Compound & Space group & System & Method & Remark & Binding energy E$_b$ (positive values indicate an attractive interaction) [eV] \\
\hline
metallic silver & Fm$\bar{3}$m & Ga-In pair (Ga on Ag's site and In on Ag's site), supercell of 108 sites, pair distance 4.14 Å, ideal sites 4.11 Å apart, 4 shared host neighbours & RPBE on rescaled r²SCAN geometries & the same calculation in r2SCAN missed its lab check on indium's pairs in Cu and Ag; may not be converged with the k-mesh & -0.011 \\